First-principles data

| Compound | Space group | System | Theory | Mean distance from Co to its 12 nearest neighbours [Å] |
|---|---|---|---|---|
| CoRhPt4 | Cmmm | SL with (m, n) = (1, 1) | r²SCAN | 2.704 |